Calculated properties

tetragonal Cu2Sb (001) surface [P4/nmm], 12.3-Å-thick slab | PBE+D3(BJ) (remark: doubtful) | electronic density of states near the Fermi level (within about 0.2 eV): 0.402 states/eV per atom
tetragonal HgIn2 (100) surface [I4/mmm], 3.4-Å-thick slab | DFT-PBEsol | electronic density of states near the Fermi level (within about 0.2 eV): 0.646 states/eV per atom
ThCo2As2 [P4/nmm], (100) surface, 6.2 Å film | DFT-r2SCAN | electronic density of states near the Fermi level (within about 0.2 eV): 0.503 states/eV per atom | near-E_F spin polarization: 16.70 % | largest single-site spin moment (m_max): 1.313 μB
TaW2 [Fmmm] | WC | electronic density of states near the Fermi level (within about 0.2 eV): 0.439 states/eV per atom | average Fermi velocity: 7.914 10⁵ m/s
AlCu, (100) thin film, t ≈ 11 Å, outermost Al atoms replaced with In | DFT (LDA) | electronic density of states near the Fermi level (within about 0.2 eV): 0.317 states/eV per atom
trigonal LiNiSSe (11-20) surface [P3m1], 5.2-Å-thick slab | DFT-PBE | electronic density of states near the Fermi level (within about 0.2 eV): 0.700 states/eV per atom
SnP3 [R-3m], (10-11) surface, 10.9 Å film | DFT-r2SCAN | electronic density of states near the Fermi level (within about 0.2 eV): 0.199 states/eV per atom
trigonal MnCo2 (0001) surface [P-3m1], 5.9-Å-thick slab | DFT-PBEsol (remark: doubtful) | electronic density of states near the Fermi level (within about 0.2 eV): 1.548 states/eV per atom
1T-TaS2, two-dimensional (2D) nanosheet, number of layers: 1 | DFT-r2SCAN | electronic density of states near the Fermi level (within about 0.2 eV): 0.470 states/eV per atom
tetragonal CsO2 [I4/mmm], (100) surface, 8.9 Å film | optB86b-vdW | electronic density of states near the Fermi level (within about 0.2 eV): 2.156 states/eV per atom
rock salt TiN (001) surface [Fm-3m], 10.5-Å-thick slab | WC | electronic density of states near the Fermi level (within about 0.2 eV): 0.414 states/eV per atom
trigonal Fe3Co3NiPd2 (10-10) surface [P31m], 7.7-Å-thick slab | DFT-PBEsol (remark: doubtful) | electronic density of states near the Fermi level (within about 0.2 eV): 1.098 states/eV per atom | largest single-site spin moment (m_max): 2.877 μB